First-principles data

r²SCAN+rVV10 gives C13H12ClNO3S [P-1] a m*_DOS (electrons) of 12 mₑ, an effective conduction band density of states (300 K) of 1e+21 cm^-3, an energy of the next conduction band above the lowest one of 0.01 eV, an effective mass of a hole (m*_h) of 10 mₑ, a density of states effective mass of holes of 8.2 mₑ and a valence-band effective DOS at 300 K of 5.8e+20 cm^-3.
r²SCAN+U predicts that triclinic Fe7(AsO4)6 [No. 2] has a m*_DOS (electrons) of 13 mₑ, an effective conduction band density of states (300 K) of 1.2e+21 cm^-3, an energy offset of the next same-spin conduction band of 0.08 eV, a density of states effective mass of holes of 23 mₑ, a valence-band effective DOS at 300 K of 2.7e+21 cm^-3 and an energy offset ΔE to the next same-spin valence band of 0.00 eV.